| Compound | Space group | System | Theory | Remark | IP [eV] |
|---|---|---|---|---|---|
| GeBi₂Te₄ | R3̄m | 2D sheet, 1 layer | rev-vdW-DF2 | - | 5.4 |
| Ga₃P₂Sb | P3m1 | (112̄0) face, 4.0 Å film | DFT (PBEsol) | - | 5.3 |
| ZnWO4 | P2/c | (001) surface, 12.3 Å film | HSE06@PBE | - | 9.0 |
| SnSSe | Cm | sheet, 2 layers | PBE+D3 | doubtful | 6.0 |